Simulation summary

Formula & Symmetry & Theory & Result \\
\hline
tetragonal Li$_{2}$SrTiO$_{4}$ & I-42m & LDA+U & calculated band gap 4.75 eV \\
monoclinic Mg$_{2}$VTaN$_{4}$ & P2/m & r²SCAN & average V-site bond length (6 nearest neighbors) 2.119 Å \\